When conduction electrons in Se in No. 20 is calculated with HSE06 + SOC, the thermoelectric power (TEP) at 900 K with doping of 1e+18 per cubic centimetre is -762 μV/K, the thermoelectric power (TEP) at 900 K with doping of 1e+19 per cubic centimetre is -564 μV/K, the thermoelectric power (TEP) at 900 K with doping of 1e+20 per cubic centimetre is -369 μV/K and the thermoelectric power (TEP) at 900 K with doping of 1e+21 per cubic centimetre is -187 μV/K.

We ran r2SCAN + SOC on holes in Tl3TaSe4 in I-43m and found that its thermoelectric power (TEP) at 900 K with doping of 1e+18 per cubic centimetre is 780 μV/K, its thermoelectric power (TEP) at 900 K with doping of 1e+19 per cubic centimetre is 582 μV/K, its thermoelectric power (TEP) at 900 K with doping of 1e+20 per cubic centimetre is 384 μV/K and its thermoelectric power (TEP) at 900 K with doping of 1e+21 per cubic centimetre is 190 μV/K.

We ran r2SCAN + SOC on conduction electrons in BaCa2S3 (barium calcium sulfide) in No. 164 and found that its thermoelectric power (TEP) at 900 K with doping of 1e+18 per cubic centimetre is -648 μV/K, its thermoelectric power (TEP) at 900 K with doping of 1e+19 per cubic centimetre is -450 μV/K, its thermoelectric power (TEP) at 900 K with doping of 1e+20 per cubic centimetre is -256 μV/K and its thermoelectric power (TEP) at 900 K with doping of 1e+21 per cubic centimetre is -91 μV/K.

We ran r2SCAN + SOC on electrons in Mg3Al2N4 in C2/c and found that its thermoelectric power (TEP) at 900 K with doping of 1e+18 per cubic centimetre is -481 μV/K, its thermoelectric power (TEP) at 900 K with doping of 1e+19 per cubic centimetre is -286 μV/K and its thermoelectric power (TEP) at 900 K with doping of 1e+20 per cubic centimetre is -117 μV/K.

We ran HSE06 + SOC on conduction electrons in CaLaNS in No. 160 and found that its thermoelectric power (TEP) at 900 K with doping of 1e+18 per cubic centimetre is -693 μV/K, its thermoelectric power (TEP) at 900 K with doping of 1e+19 per cubic centimetre is -494 μV/K, its thermoelectric power (TEP) at 900 K with doping of 1e+20 per cubic centimetre is -299 μV/K and its thermoelectric power (TEP) at 900 K with doping of 1e+21 per cubic centimetre is -123 μV/K.

When conduction electrons in CuAlCl4 (copper aluminum chloride) in No. 112 is calculated with r2SCAN + SOC, the thermoelectric power (TEP) at 900 K with doping of 1e+18 per cubic centimetre is -526 μV/K, the thermoelectric power (TEP) at 900 K with doping of 1e+19 per cubic centimetre is -330 μV/K and the thermoelectric power (TEP) at 900 K with doping of 1e+20 per cubic centimetre is -151 μV/K.

When hole transport in Ca2Zn2P3 (calcium zinc phosphide) in No. 12 is calculated with HSE06 + SOC, the thermoelectric power (TEP) at 900 K with doping of 1e+18 per cubic centimetre is 512 μV/K, the thermoelectric power (TEP) at 900 K with doping of 1e+19 per cubic centimetre is 401 μV/K, the thermoelectric power (TEP) at 900 K with doping of 1e+20 per cubic centimetre is 206 μV/K and the thermoelectric power (TEP) at 900 K with doping of 1e+21 per cubic centimetre is 41 μV/K.

We ran r2SCAN + SOC on conduction electrons in CaIn2P2 (calcium indium phosphide) in No. 194 (remark: The undoped crystal's own electrons and holes change the coefficient by 10 μV/K or more up to 10¹⁸ per cm³ at 900 K, and the second set's often at heavier doping and lower temperature too. Those values hang on the gap, and on giving electrons and holes the same relaxation time. r2SCAN usually makes a gap too narrow. HSE06 gives these bands a gap of 1.12 eV) and found that its thermoelectric power (TEP) at 900 K with doping of 1e+18 per cubic centimetre is -528 μV/K, its thermoelectric power (TEP) at 900 K with doping of 1e+19 per cubic centimetre is -435 μV/K, its thermoelectric power (TEP) at 900 K with doping of 1e+20 per cubic centimetre is -256 μV/K and its thermoelectric power (TEP) at 900 K with doping of 1e+21 per cubic centimetre is -127 μV/K.

We ran HSE06 + SOC on conduction electrons in LaAlH6 (lanthanum aluminum hydride) in No. 166 and found that its thermoelectric power (TEP) at 900 K with doping of 1e+18 per cubic centimetre is -678 μV/K, its thermoelectric power (TEP) at 900 K with doping of 1e+19 per cubic centimetre is -481 μV/K, its thermoelectric power (TEP) at 900 K with doping of 1e+20 per cubic centimetre is -292 μV/K and its thermoelectric power (TEP) at 900 K with doping of 1e+21 per cubic centimetre is -139 μV/K.

We ran r2SCAN + SOC on conduction electrons in Zr2Ni2InSb (zirconium nickel indium antimonide) in No. 122 (remark: The undoped crystal's own electrons and holes change the coefficient by 10 μV/K or more up to 10¹⁸ per cm³ at 600 K and up to 10¹⁹ at 900 K, and the second set's often at heavier doping and lower temperature too. Those values hang on the gap, and on giving electrons and holes the same relaxation time. HSE06 gives these bands a gap of 0.58 eV) and found that its thermoelectric power (TEP) at 900 K with doping of 1e+18 per cubic centimetre is -218 μV/K, its thermoelectric power (TEP) at 900 K with doping of 1e+19 per cubic centimetre is -288 μV/K, its thermoelectric power (TEP) at 900 K with doping of 1e+20 per cubic centimetre is -301 μV/K and its thermoelectric power (TEP) at 900 K with doping of 1e+21 per cubic centimetre is -130 μV/K.

We ran HSE06 + SOC on hole transport in SrTeO3·H2O in No. 14 (remark: The holes are so heavy that they may hop rather than move in bands, which the calculation assumes) and found that its thermoelectric power (TEP) at 900 K with doping of 1e+18 per cubic centimetre is 794 μV/K, its thermoelectric power (TEP) at 900 K with doping of 1e+19 per cubic centimetre is 596 μV/K, its thermoelectric power (TEP) at 900 K with doping of 1e+20 per cubic centimetre is 397 μV/K and its thermoelectric power (TEP) at 900 K with doping of 1e+21 per cubic centimetre is 201 μV/K.

We ran r2SCAN + SOC on hole transport in LaF3 (lanthanum fluoride) in No. 185 and found that its thermoelectric power (TEP) at 900 K with doping of 1e+18 per cubic centimetre is 824 μV/K, its thermoelectric power (TEP) at 900 K with doping of 1e+19 per cubic centimetre is 626 μV/K, its thermoelectric power (TEP) at 900 K with doping of 1e+20 per cubic centimetre is 429 μV/K and its thermoelectric power (TEP) at 900 K with doping of 1e+21 per cubic centimetre is 236 μV/K.

We ran r2SCAN + SOC on conduction electrons in MgSSeZn in No. 160 and found that its thermoelectric power (TEP) at 900 K with doping of 1e+18 per cubic centimetre is -422 μV/K, its thermoelectric power (TEP) at 900 K with doping of 1e+19 per cubic centimetre is -231 μV/K and its thermoelectric power (TEP) at 900 K with doping of 1e+20 per cubic centimetre is -84 μV/K.

We ran r2SCAN + SOC on conduction electrons in GeLi4O4 in No. 63 and found that its thermoelectric power (TEP) at 900 K with doping of 1e+18 per cubic centimetre is -568 μV/K, its thermoelectric power (TEP) at 900 K with doping of 1e+19 per cubic centimetre is -371 μV/K and its thermoelectric power (TEP) at 900 K with doping of 1e+20 per cubic centimetre is -184 μV/K.

When holes in Cu3PSe4 in Pmn21 is calculated with r2SCAN + SOC (remark: The undoped crystal's own electrons and holes change the coefficient by 10 μV/K or more up to 10¹⁹ per cm³ at 600 K and up to 10²⁰ at 900 K, and the second set's often at heavier doping and lower temperature too. Those values, of which some even have their sign reversed, hang on the gap, and on giving electrons and holes the same relaxation time. r2SCAN usually makes a gap too narrow. HSE06 gives these bands a gap of 1.02 eV), the thermoelectric power (TEP) at 900 K with doping of 1e+18 per cubic centimetre is -92 μV/K, the thermoelectric power (TEP) at 900 K with doping of 1e+19 per cubic centimetre is 45 μV/K, the thermoelectric power (TEP) at 900 K with doping of 1e+20 per cubic centimetre is 276 μV/K and the thermoelectric power (TEP) at 900 K with doping of 1e+21 per cubic centimetre is 142 μV/K.

We ran HSE06 + SOC on hole transport in BaZn2O3 (barium zinc oxide) in No. 71 and found that its thermoelectric power (TEP) at 900 K with doping of 1e+18 per cubic centimetre is 742 μV/K, its thermoelectric power (TEP) at 900 K with doping of 1e+19 per cubic centimetre is 543 μV/K, its thermoelectric power (TEP) at 900 K with doping of 1e+20 per cubic centimetre is 346 μV/K and its thermoelectric power (TEP) at 900 K with doping of 1e+21 per cubic centimetre is 159 μV/K.